## non-crystalline SiO$_{2}$ with 4.1 surface OH groups per square nanometer, PH3 adsorbed, 1.45 nm² supercell
r2SCAN+rVV10 results
remark: one patch of a glass that a learned potential made; the slab has a lower form
μ$_{cell}$(after adsorption) − μ$_{cell}$(before adsorption), positive for the positive end outward: 0.03 e Å
shift in the adsorption energy due to zero-point vibrations: 0.06 eV
molar entropy of adsorption (harmonic) at 250 °C and 1 bar: -121 J/(mol K)